derived from G₀W₀@HSE06 predicts that rock-salt barium sulfide (space group #225) (start: HSE06) has a G0W0 correction to the HSE06 band gap of 0.97 eV. derived from G₀W₀@HSE06 predicts that K3NBr6 (space group C2/m) (start: HSE06) has a G0W0 correction to the HSE06 band gap of 1.60 eV. derived from G₀W₀@HSE06 gives K₄TeO₅ (space group #79) (start: HSE06) a G0W0 correction to the HSE06 band gap of 1.56 eV. derived from G₀W₀@HSE06 gives HgK₃Cl₃ (space group #221) a G0W0 correction to the HSE06 band gap of 2.24 eV. derived from G₀W₀@HSE06 predicts that ZnK₄P₂ (space group #166) (start: HSE06) has a G0W0 correction to the HSE06 band gap of 0.69 eV. derived from G₀W₀@HSE06 predicts that K9(CN2)4(N3) (space group P-1) (start: HSE06) has a G0W0 correction to the HSE06 band gap of 1.79 eV. derived from G₀W₀@HSE06 predicts that KIO (space group #63) has a G0W0 correction to the HSE06 band gap of 0.93 eV. derived from G₀W₀@HSE06 gives Ca₂K₄As₂Te (space group #139) (start: HSE06) a G0W0 correction to the HSE06 band gap of 0.71 eV. derived from G₀W₀@HSE06 predicts that CdYRbO₃ (space group #63) (start: HSE06) has a G0W0 correction to the HSE06 band gap of 1.07 eV. derived from G₀W₀@HSE06 gives Sn₂K₃HO₃ (space group #164) (start: HSE06) a G0W0 correction to the HSE06 band gap of 1.05 eV. derived from G₀W₀@HSE06 gives Rb₂K₂O₃ (space group #12) a G0W0 correction to the HSE06 band gap of 1.11 eV. derived from G₀W₀@HSE06 gives K₃NCl₆ (space group #12) (start: HSE06) a G0W0 correction to the HSE06 band gap of 2.07 eV. derived from G₀W₀@HSE06 predicts that Sr₂C₂S (space group #129) (start: HSE06) has a G0W0 correction to the HSE06 band gap of 1.28 eV. derived from G₀W₀@HSE06 predicts that KNaO (space group P4/nmm) (start: HSE06) has a G0W0 correction to the HSE06 band gap of 1.42 eV. derived from G₀W₀@HSE06 predicts that K2PtCl6-type potassium hexahydridosilicate (start: HSE06) has a G0W0 correction to the HSE06 band gap of 1.95 eV. derived from G₀W₀@HSE06 predicts that strontium hydride iodide (space group #129) (start: HSE06) has a G0W0 correction to the HSE06 band gap of 1.32 eV. derived from G₀W₀@HSE06 gives K₂VO₅F (space group #62) (start: HSE06) a G0W0 correction to the HSE06 band gap of 2.12 eV. derived from G₀W₀@HSE06 predicts that Na4TeO5 (space group I4) (start: HSE06) has a G0W0 correction to the HSE06 band gap of 1.65 eV. derived from G₀W₀@HSE06 gives K₂COS₂·2H₂O (space group #5) a G0W0 correction to the HSE06 band gap of 1.96 eV. derived from G₀W₀@HSE06 gives Rb2Sr2NF3 (space group R-3m) (start: HSE06) a G0W0 correction to the HSE06 band gap of 1.12 eV. derived from G₀W₀@HSE06 predicts that Li2O (space group Fm-3m) has a G0W0 correction to the HSE06 band gap of 1.99 eV. derived from G₀W₀@HSE06 gives Li2MgTiO4 (space group I-4m2) a G0W0 correction to the HSE06 band gap of 1.00 eV. derived from G₀W₀@HSE06 gives indium(I) chloride (space group #62) (start: HSE06) a G0W0 correction to the HSE06 band gap of 0.75 eV. derived from G₀W₀@HSE06 predicts that HgLaCsS₃ (space group #63) (start: HSE06) has a G0W0 correction to the HSE06 band gap of 0.58 eV. derived from G₀W₀@HSE06 gives ScZnCsS₃ (space group #63) (start: HSE06) a G0W0 correction to the HSE06 band gap of 0.89 eV. derived from spin-polarised G₀W₀@HSE06 predicts that iron antimonate (space group #109) (start: HSE06) has a G0W0 correction to the HSE06 band gap of 0.70 eV. derived from G₀W₀@HSE06 gives antifluorite rubidium oxide (start: HSE06) a G0W0 correction to the HSE06 band gap of 0.92 eV. derived from G₀W₀@HSE06 gives lithium orthotitanate (space group #63) a G0W0 correction to the HSE06 band gap of 1.70 eV. derived from G₀W₀@HSE06 gives Ba₅HTe₂F₇ (space group #1) a G0W0 correction to the HSE06 band gap of 1.14 eV. derived from G₀W₀@HSE06 gives Sr2OsH6 (space group Fm-3m) a G0W0 correction to the HSE06 band gap of 0.83 eV. derived from G₀W₀@HSE06 gives SrRbAs (space group #129) (start: HSE06) a G0W0 correction to the HSE06 band gap of 0.62 eV. derived from spin-polarised G₀W₀@HSE06 predicts that LiCrSe2 (space group P-3m1) has a G0W0 correction to the HSE06 band gap of 0.54 eV.